Calculations on Si: the Si(001) surface with 1 P and 1 H added, and 3 Si removed, structure ff92e6 with r²SCAN yield an energy from the start of -2.98 eV.